At the LAK on r2SCAN geometries level, an O atom (bonded to 3 Ga; 2.81 Å from the defect) at an O vacancy with one H 2.8 Å away (charge -1; as H on metal; the missing O was bonded to 3 Ga; the metals nearest to the vacant site are Ga at 1.5 Å, Ga at 1.7 Å, Ga at 2.2 Å, Ga at 3.2 Å and Ga at 3.3 Å) in amorphous In-Ga-O with In:Ga = 1:5 (remark: such values missed their lab check; a learned potential made the glass; metals trap two of the electrons, and in HSE06 such forms are almost never as stable as charge +1) shows a C_Q (e²qQ/h) of ¹⁷O of -3.07 MHz.
According to LAK on r2SCAN geometries, an O atom (bonded to 1 In and 3 Zn at 1.88 to 2.22 Å) in amorphous In-Zn-O with In:Zn = 1:5 (defect-free, quenched sample 6) (remark: such values missed their lab check; a learned potential made the glass; the sign means little, as η is near 1) has a C_Q (e²qQ/h) of ¹⁷O of 1.21 MHz.
At the r2SCAN with semicore states level, an O atom (bonded to 2 In, 1 Ga and 1 Zn at 1.92 to 2.52 Å) in amorphous phase of InGaZnO4 (3 K/ps quench) (defect-free, quenched sample 6) (remark: such values missed their lab check; a learned potential made the glass) shows a C_Q (e²qQ/h) of ¹⁷O of -2.41 MHz.
According to HSE06 on r2SCAN geometries, an O atom (bonded to 1 Ga and 2 Zn; 2.85 Å from the defect) at an O vacancy holding two H (charge 0; as two H on metals; the missing O was bonded to 1 Ga and 3 Zn; nearest metals Ga at 1.6 Å, Zn at 2.1 Å, Zn at 2.2 Å, Zn at 3.0 Å and Zn at 3.5 Å) in amorphous Ga-Zn-O with Ga:Zn = 1:5 (remark: such values missed their lab check; a learned potential made the glass; includes a lasting rearrangement of the glass) has a C_Q (e²qQ/h) of ¹⁷O of 4.85 MHz.
At the LAK on r2SCAN geometries level, an O atom (bonded to 2 Ga and 1 Zn; 3.16 Å from the defect) at interstitial H (charge -1; as a hydroxyl; nearest metals Zn at 2.4 Å, Zn at 2.5 Å, Ga at 2.6 Å, Ga at 2.8 Å and Zn at 3.0 Å) in amorphous Ga-Zn-O with Ga:Zn = 1:1 (remark: such values missed their lab check; a learned potential made the glass; metals trap two of the electrons; includes a lasting rearrangement of the glass) shows a C_Q (e²qQ/h) of ¹⁷O of 4.56 MHz.
According to DFT (r2SCAN), an O atom (bonded to 2 In and 2 Zn; 2.61 Å from the defect) at an O vacancy (charge +2; the missing O was bonded to 2 In and 1 Zn; nearest metals Zn at 2.3 Å, In at 2.3 Å, In at 2.5 Å, Zn at 3.0 Å and Zn at 3.1 Å) in amorphous In-Zn-O with In:Zn = 5:1 (remark: such values missed their lab check; a learned potential made the glass) has a C_Q (e²qQ/h) of ¹⁷O of 1.45 MHz and an asymmetry parameter of the nuclear quadrupole interaction of 0.44.
At the r2SCAN with semicore states level, an O atom (bonded to 1 In, 1 Ga and 1 Zn at 1.83 to 2.11 Å) in amorphous phase of In-Ga-Zn-O with 2:3:1 cation stoichiometry (defect-free, quenched sample 3) (remark: such values missed their lab check; a learned potential made the glass) shows a C_Q (e²qQ/h) of ¹⁷O of 5.08 MHz.
At the LAK on r2SCAN geometries level, an O atom (bonded to 3 Ga at 1.84 to 1.94 Å) in amorphous Ga-Zn oxide (Ga:Zn = 2:1) (defect-free, quenched sample 8) (remark: such values missed their lab check; a learned potential made the glass) shows a C_Q (e²qQ/h) of ¹⁷O of 4.89 MHz.
At the DFT (r2SCAN) level, an O atom (bonded to 1 In, 1 Ga and 1 Zn; 3.67 Å from the defect) at interstitial H (charge -1; as H on metal; nearest metals Ga at 1.5 Å, In at 2.3 Å, Ga at 3.4 Å, Ga at 3.7 Å and Zn at 3.8 Å) in amorphous phase of In-Ga-Zn-O with 3:2:1 cation stoichiometry (remark: such values missed their lab check; a learned potential made the glass; usually not the lowest form at this charge; includes a lasting rearrangement of the glass) shows a C_Q (e²qQ/h) of ¹⁷O of 6.16 MHz and an asymmetry parameter of the nuclear quadrupole interaction of 0.33.
At the LAK on r2SCAN geometries level, an O atom (bonded to 2 Ga and 1 Zn; 2.65 Å from the defect) at interstitial H (charge -1; as a hydroxyl; nearest metals Zn at 2.5 Å, Ga at 2.5 Å, Zn at 2.6 Å, Ga at 2.7 Å and Zn at 2.8 Å) in amorphous Ga-Zn-O with Ga:Zn = 1:2 (remark: such values missed their lab check; a learned potential made the glass; it may ionize in a larger cell; metals trap two of the electrons, and in HSE06 such forms are almost never as stable as charge +1) shows a C_Q (e²qQ/h) of ¹⁷O of 4.63 MHz.
According to LAK on r2SCAN geometries, an O atom (bonded to 2 In and 2 Ga; 3.20 Å from the defect) at an O vacancy with one H 3.4 Å away (charge -1; as H on metal; the missing O was bonded to 1 In, 1 Ga and 2 Zn; the metals nearest to the vacant site are In at 1.4 Å, In at 2.1 Å, In at 2.1 Å, Zn at 3.0 Å and Ga at 3.4 Å) in amorphous phase of In-Ga-Zn-O with 4:2:3 cation stoichiometry (remark: such values missed their lab check; a learned potential made the glass; metals trap two of the electrons, and in HSE06 such forms are almost never as stable as charge +1) has a C_Q (e²qQ/h) of ¹⁷O of 2.18 MHz.
At the LAK on r2SCAN geometries level, an O atom (bonded to 3 Ga; 3.81 Å from the defect) at interstitial H (charge -1; as a hydroxyl; nearest metals Ga at 2.4 Å, Ga at 2.5 Å, Ga at 2.9 Å, Ga at 3.0 Å and Ga at 3.2 Å) in amorphous Ga-Zn-O with Ga:Zn = 5:1 (remark: such values missed their lab check; a learned potential made the glass; metals trap two of the electrons; includes a lasting rearrangement of the glass) shows a C_Q (e²qQ/h) of ¹⁷O of 4.63 MHz.
At the LAK on r2SCAN geometries level, an O atom (bonded to 3 Ga at 1.82 to 1.92 Å) in a-Ga2O3 (defect-free, quenched sample 7) (remark: such values missed their lab check; a learned potential made the glass) shows a C_Q (e²qQ/h) of ¹⁷O of 5.02 MHz.
At the HSE06 on r2SCAN geometries level, an O atom (bonded to 2 In and 2 Ga; 2.65 Å from the defect) at an O vacancy with one H 3.1 Å away (charge -1; as H on metal; the missing O was bonded to 3 Ga; the metals nearest to the vacant site are Ga at 1.6 Å, Ga at 2.3 Å, Ga at 2.6 Å, Ga at 3.0 Å and Zn at 3.2 Å) in amorphous phase of In-Ga-Zn-O with 1:4:1 cation stoichiometry (remark: such values missed their lab check; a learned potential made the glass; it may ionize in a larger cell; metals trap two of the electrons, and in HSE06 such forms are almost never as stable as charge +1; includes a lasting rearrangement of the glass) shows a C_Q (e²qQ/h) of ¹⁷O of 2.74 MHz.
According to HSE06 on r2SCAN geometries, an O atom (neighbours Zn at 1.89 Å (which has 3 O), Zn at 1.95 Å (4 O), Zn at 1.97 Å (5 O), In at 2.14 Å (5 O); 2.17 Å from the defect) at an O vacancy (charge 0; the missing O was bonded to 1 In and 3 Zn; nearest metals In at 1.7 Å, Zn at 1.8 Å, Zn at 2.1 Å, Zn at 2.5 Å and In at 3.3 Å) in amorphous In-Zn oxide (In:Zn = 1:3) (remark: such values missed their lab check; a learned potential made the glass; it may ionize in a larger cell) has a C_Q (e²qQ/h) of ¹⁷O of -2.24 MHz and an asymmetry parameter of the nuclear quadrupole interaction of 0.34.
According to HSE06 on r2SCAN geometries, an O atom (bonded to 1 In and 2 Ga; 2.96 Å from the defect) at interstitial H (charge -1; as a hydroxyl; nearest metals Ga at 2.4 Å, In at 2.7 Å, In at 2.8 Å, Ga at 2.8 Å and In at 3.0 Å) in amorphous In-Ga-O with In:Ga = 2:1 (remark: such values missed their lab check; a learned potential made the glass; it may ionize in a larger cell; metals trap two of the electrons, and in HSE06 such forms are almost never as stable as charge +1) has a C_Q (e²qQ/h) of ¹⁷O of 5.46 MHz.
According to HSE06 on r2SCAN geometries, an O atom (bonded to 3 In; 3.53 Å from the defect) at an O vacancy holding one H (charge +1; as H on metal; the missing O was bonded to 2 In and 2 Zn; nearest metals Zn at 1.5 Å, In at 2.2 Å, In at 2.3 Å, Zn at 2.3 Å and Zn at 3.4 Å) in amorphous phase of In-Ga-Zn-O with 3:1:1 cation stoichiometry (remark: such values missed their lab check; a learned potential made the glass) has a C_Q (e²qQ/h) of ¹⁷O of 5.38 MHz.
According to DFT (r2SCAN), an O atom (bonded to 3 In; 3.38 Å from the defect) at an O vacancy (charge +2; the missing O was bonded to 3 In; nearest metals In at 2.4 Å, In at 2.6 Å, In at 2.8 Å, In at 2.8 Å and Ga at 2.9 Å) in amorphous In-Ga oxide (In:Ga = 3:1) (remark: such values missed their lab check; a learned potential made the glass) has a C_Q (e²qQ/h) of ¹⁷O of 4.65 MHz and an asymmetry parameter of the nuclear quadrupole interaction of 0.31.
According to HSE06 on r2SCAN geometries, an O atom (bonded to 2 Ga and 1 Zn; 3.71 Å from the defect) at interstitial H (charge +1; as a hydroxyl; nearest metals Zn at 2.3 Å, Zn at 2.4 Å, Zn at 2.8 Å, Zn at 2.9 Å and In at 2.9 Å) in amorphous phase of In-Ga-Zn-O with 1:3:6 cation stoichiometry (remark: such values missed their lab check; a learned potential made the glass) has a C_Q (e²qQ/h) of ¹⁷O of 6.05 MHz.
At the DFT (r2SCAN) level, an O atom (bonded to 1 In, 1 Ga and 2 Zn; 3.21 Å from the defect) at an O vacancy holding one H (charge +1; as H on metal; the missing O was bonded to 2 In and 1 Ga; nearest metals In at 2.0 Å, Ga at 2.0 Å, In at 2.1 Å, Ga at 3.2 Å and Zn at 3.6 Å) in amorphous phase of In-Ga-Zn-O with 2:1:2 cation stoichiometry (remark: such values missed their lab check; a learned potential made the glass; includes a lasting rearrangement of the glass) shows a C_Q (e²qQ/h) of ¹⁷O of 2.43 MHz and an asymmetry parameter of the nuclear quadrupole interaction of 0.65.
At the r2SCAN with semicore states level, an O atom (bonded to 3 In and 1 Zn at 1.92 to 2.64 Å) in amorphous In-Zn-O with In:Zn = 2:1 (defect-free, quenched sample 3) (remark: such values missed their lab check; a learned potential made the glass) shows a C_Q (e²qQ/h) of ¹⁷O of 2.51 MHz.
At the LAK on r2SCAN geometries level, an O atom (bonded to 1 In and 3 Zn; 3.55 Å from the defect) at interstitial H (charge -1; as H on metal; nearest metals In at 1.8 Å, In at 1.9 Å, Zn at 2.9 Å, Zn at 3.0 Å and Zn at 3.2 Å) in amorphous In-Zn-O with In:Zn = 1:1 (remark: such values missed their lab check; a learned potential made the glass; usually not the lowest form at this charge) shows a C_Q (e²qQ/h) of ¹⁷O of 2.72 MHz.
According to LAK on r2SCAN geometries, an O atom (bonded to 1 In, 1 Ga and 1 Zn; 3.16 Å from the defect) at an O vacancy (charge +2; the missing O was bonded to 2 Ga and 2 Zn; nearest metals Ga at 2.1 Å, Zn at 2.2 Å, Zn at 2.5 Å, Ga at 2.6 Å and Ga at 3.4 Å) in amorphous phase of In-Ga-Zn-O with 1:2:1 cation stoichiometry (remark: such values missed their lab check; a learned potential made the glass) has a C_Q (e²qQ/h) of ¹⁷O of 4.00 MHz.
According to HSE06 on r2SCAN geometries, an O atom (bonded to 2 Ga and 1 Zn; 2.88 Å from the defect) at an O vacancy (charge +2; the missing O was bonded to 1 In and 2 Ga; nearest metals Ga at 1.8 Å, In at 2.4 Å, Ga at 2.7 Å, Ga at 3.2 Å and In at 3.6 Å) in amorphous In-Ga-Zn oxide (In:Ga:Zn = 1:1:2) (remark: such values missed their lab check; a learned potential made the glass) has a C_Q (e²qQ/h) of ¹⁷O of 4.27 MHz.